Computed values

## MnNb8 in I4/mmm, No. 139, (100) facet, film 19.3 angstroms in thickness
PBEsol results
electronic DOS in a window of about ±0.2 eV centered on the Fermi energy: 1.078 states/eV per atom

## In2CuAu8 in Immm, No. 71, (001) facet, film 5.9 angstroms in thickness
r2SCAN results
remark: doubtful
electronic DOS in a window of about ±0.2 eV centered on the Fermi energy: 0.266 states/eV per atom

## TiY8 in I4/mmm, No. 139
r2SCAN results
electronic DOS in a window of about ±0.2 eV centered on the Fermi energy: 1.520 states/eV per atom

## CuAg3, slab cut parallel to the (110) plane, ~8 Å thick ({100} of the parent cubic lattice), outermost Ag replaced by Cd
HSE12s results
remark: doubtful
electronic DOS in a window of about ±0.2 eV centered on the Fermi energy: 0.222 states/eV per atom

## Ag6Y2Ca in P6/mmm, No. 191
r2SCAN results
electronic DOS in a window of about ±0.2 eV centered on the Fermi energy: 0.583 states/eV per atom

## NiZrSi2 in Cmcm, No. 63, (001) facet, film 5.7 angstroms in thickness
HSE06 results
electronic DOS in a window of about ±0.2 eV centered on the Fermi energy: 0.454 states/eV per atom

## Zn2Ag5Ba in Immm, No. 71, (010) facet, film 11.4 angstroms in thickness
r2SCAN+rVV10 results
remark: doubtful
electronic DOS in a window of about ±0.2 eV centered on the Fermi energy: 0.361 states/eV per atom

## BiLa2Te in R-3m, No. 166
r2SCAN results
electronic DOS in a window of about ±0.2 eV centered on the Fermi energy: 0.481 states/eV per atom
Fermi-surface average of v_F: 5.581 10⁵ m/s

## SnAuPd4 in C2/m, No. 12, (110) facet, film 14.2 angstroms in thickness
PBEsol results
electronic DOS in a window of about ±0.2 eV centered on the Fermi energy: 0.480 states/eV per atom

## ZrY2Mg6 in P6/mmm, No. 191, (10-10) facet, film 7.7 angstroms in thickness
HSE12s results
electronic DOS in a window of about ±0.2 eV centered on the Fermi energy: 1.053 states/eV per atom

## C14 Laves phase Cr2Ti, (10-10) facet, film 8.4 angstroms in thickness
PBEsol results
electronic DOS in a window of about ±0.2 eV centered on the Fermi energy: 1.147 states/eV per atom

## Rh5Ge3 in Pbam, (100) surface, 8.1 Å film
PBEsol results
electronic DOS in a window of about ±0.2 eV centered on the Fermi energy: 0.752 states/eV per atom

## ordered La2AsTe0.5S0.5 in Imma, No. 74, (110) facet, film 12.2 angstroms in thickness
PBEsol results
electronic DOS in a window of about ±0.2 eV centered on the Fermi energy: 0.366 states/eV per atom

## GaPtSi, slab cut parallel to the (101) plane, about 10 Å thick, orientation given in the ordered crystal's axes, with aluminum in place of the outermost gallium
r2SCAN results
remark: doubtful
electronic DOS in a window of about ±0.2 eV centered on the Fermi energy: 0.449 states/eV per atom

## Sc2Rh6B in Fm-3m, (111) surface, 9.1 Å film
r2SCAN+SOC results
electronic DOS in a window of about ±0.2 eV centered on the Fermi energy: 0.891 states/eV per atom

## Al3Cu3Ni in R3m, No. 160, (11-20) facet, film 5.4 angstroms in thickness
HSE06 results
electronic DOS in a window of about ±0.2 eV centered on the Fermi energy: 0.307 states/eV per atom

## Ti2MoCu in Fm-3m
WC results
electronic DOS in a window of about ±0.2 eV centered on the Fermi energy: 0.813 states/eV per atom
Fermi-surface average of v_F: 3.406 10⁵ m/s

## Ga in Cmcm, No. 63
TM results
electronic DOS in a window of about ±0.2 eV centered on the Fermi energy: 0.349 states/eV per atom
Fermi-surface average of v_F: 13.49 10⁵ m/s

## CoIr4 in I4/m, No. 87, (110) facet, film 12.6 angstroms in thickness
HSE12s results
electronic DOS in a window of about ±0.2 eV centered on the Fermi energy: 0.558 states/eV per atom
electron spin polarization in an energy window around E_F: -6.99 %
max. atomic spin moment m_s: 2.536 μ_B

## SnNbTa in I4mm, No. 107, (110) facet, film 12.4 angstroms in thickness
HSEsol results
electronic DOS in a window of about ±0.2 eV centered on the Fermi energy: 0.585 states/eV per atom

## Mg3CaSr2 in P4/mmm, No. 123
PBEsol results
electronic DOS in a window of about ±0.2 eV centered on the Fermi energy: 0.869 states/eV per atom

## AgMg2Ca3 in P4/mmm, No. 123, (110) facet, film 10.5 angstroms in thickness
LDA results
electronic DOS in a window of about ±0.2 eV centered on the Fermi energy: 0.833 states/eV per atom

## AgAuPdSc in I-4m2, No. 119, (100) facet, film 4.0 angstroms in thickness
r2SCAN+D3(BJ) results
remark: doubtful
electronic DOS in a window of about ±0.2 eV centered on the Fermi energy: 0.439 states/eV per atom

## In3RuY2 in P63/mmc, No. 194, (10-10) facet, film 10.0 angstroms in thickness
r2SCAN results
electronic DOS in a window of about ±0.2 eV centered on the Fermi energy: 0.700 states/eV per atom

## Hf4TaN4 in I4/m
PBEsol results
electronic DOS in a window of about ±0.2 eV centered on the Fermi energy: 0.293 states/eV per atom

## Ti5Ge in Cmmm, No. 65, (010) facet, film 19.1 angstroms in thickness
r2SCAN+SOC results
electronic DOS in a window of about ±0.2 eV centered on the Fermi energy: 1.326 states/eV per atom

## LaRhAl2 in Cmcm
v2-sregTM results
electronic DOS in a window of about ±0.2 eV centered on the Fermi energy: 0.594 states/eV per atom

## AuCrTe2 in R-3m, (11-20) surface, 9.9 Å film
PBEsol results
electronic DOS in a window of about ±0.2 eV centered on the Fermi energy: 0.251 states/eV per atom
electron spin polarization in an energy window around E_F: 72.44 %
max. atomic spin moment m_s: 3.328 μ_B

## ReMo2S4Se2 in Cm, No. 8, 2D sheet, 1 layer thick
optB88-vdW results
electronic DOS in a window of about ±0.2 eV centered on the Fermi energy: 0.538 states/eV per atom

## Ru4YP2 in P42/mnm, No. 136, (001) facet, film 5.6 angstroms in thickness
r2SCAN-L results
electronic DOS in a window of about ±0.2 eV centered on the Fermi energy: 1.179 states/eV per atom

## AgLa2Si3 in P-6m2, No. 187, (11-20) facet, film 8.4 angstroms in thickness
PBEsol results
remark: doubtful
electronic DOS in a window of about ±0.2 eV centered on the Fermi energy: 0.670 states/eV per atom

## Mo3Nb2 in P4/mmm, No. 123, (110) facet, film 4.5 angstroms in thickness
PBEsol results
remark: doubtful
electronic DOS in a window of about ±0.2 eV centered on the Fermi energy: 1.528 states/eV per atom